First-principles data

Hf(NH3)F3/HfN(100) with mixed Hf/N termination by rev-vdW-DF2 (remark: the program warned about an electronic state) -> shortest Hf-N distance (adsorbate Hf, surface N) 2.13 angstrom, shortest adsorbate-surface Hf-Hf bond length 3.05 angstrom, shortest F-Hf distance (adsorbate F, surface Hf) 2.15 angstrom, longest Hf–F bond in the adsorbed species 2.15 angstrom, Hf–N bond length in the adsorbate 2.30 angstrom, longest N–H bond in the adsorbed species 1.05 angstrom